First-principles data

We ran DFT (r2SCAN) on tetragonal FeCuSe2 (space group P-42m) and found that its iron electric field gradient (Vzz) is 2.33 ×10²¹ V/m², its asymmetry parameter of the electric field gradient at Fe is 0.19, its selenium electric field gradient (Vzz) is 5.16 ×10²¹ V/m² and its asymmetry parameter of the electric field gradient at Se is 0.74.